Crystal  Symmetry  Method  Compression modulus [GPa]
Cs2Rb2AgAuP2  C2  r2SCAN meta-GGA  21
Hf2FeCu  Fm-3m  PET-OMat-S (machine-learned potential)  144